With LAK on r2SCAN geometries, we obtain for an O atom (bonded to 2 In and 2 Ga; 2.70 Å from the defect) at an O vacancy holding one H (charge +1; as H on metal; the missing O was bonded to 3 In and 1 Zn; nearest metals In at 2.1 Å, In at 2.3 Å, In at 2.4 Å, Zn at 2.4 Å and Zn at 3.0 Å) in amorphous InGaZnO4 (remark: such values missed their lab check; a learned potential made the glass) a ¹⁷O quadrupolar coupling constant C_Q of 1.89 MHz.

With DFT-r2SCAN, we obtain for an O atom (bonded to 2 In and 2 Ga; 3.75 Å from the defect) at an O vacancy (charge +2; the missing O was bonded to 1 In, 1 Ga and 1 Zn; nearest metals Zn at 2.1 Å, Ga at 2.7 Å, In at 2.9 Å, Zn at 3.4 Å and Ga at 3.5 Å) in amorphous In-Ga-Zn-O (In:Ga:Zn = 1:2:1) (remark: such values missed their lab check; a learned potential made the glass; includes a lasting rearrangement of the glass) a ¹⁷O quadrupolar coupling constant C_Q of 3.45 MHz and an electric-field-gradient (EFG) asymmetry η of 0.39.